DFT results

When Ga2 Mg8 Si1 (space group C2/m) is calculated with DFT (r2SCAN), the average Mg Bader charge is 1.35 e, the average Ga Bader charge is -3.69 e and the average Si Bader charge is -3.43 e.
When RbFeScF6 (space group C2) is calculated with r²SCAN+U, the saturation magnetization is 0.29 T.
When Cs5RuO4F2 (space group Amm2) is calculated with r²SCAN+rVV10 shifted to the HSE06 gap, the index of refraction along a at a wavelength of 589 nm is 1.80, the refractive index nb at 589 nm is 1.79 and the n (E ∥ c, λ = 589 nm) is 1.77.
When C14H10Cu2N6O (space group Pc) is calculated with r²SCAN+rVV10, the valence-band separation Ev1 − Ev2 is 0.00 eV.
When GdDyCCl2 (space group P3m1) is calculated with hybrid DFT (HSE06) (remark: 4f levels left out), the calculated band gap is 1.28 eV.
We ran DFT (r2SCAN) on Al1 Cu14 Mn1 (space group Amm2) and found that its average Bader volume of Mn is 11.7 Å3, its average Bader volume of Cu is 12.1 Å3 and its average Bader volume of Al is 7.7 Å3.
When Ag2 Ba1 S4 Si1 (space group I222) is calculated with DFT (r2SCAN), the Vzz at the Ag nucleus is -12.6 ×10²¹ V/m², the Ag-site field-gradient asymmetry parameter is 0.72, the Vzz at the Ba nucleus is -3.51 ×10²¹ V/m², the Ba-site field-gradient asymmetry parameter is 0.46, the absolute value of eQV_zz/h at the barium nucleus is 20.0 MHz and the highest NQR transition frequency for Ba is 10.4 MHz.
When Hf2Co (space group Fd-3m) is calculated with DFT (r2SCAN), the volume-normalised absorption cross-section of a small spherical particle in water over 400–700 nm is 12 μm²/μm³ and the volume-normalised absorption cross-section of a small spherical particle in water over 700–1350 nm is 4.4 μm²/μm³.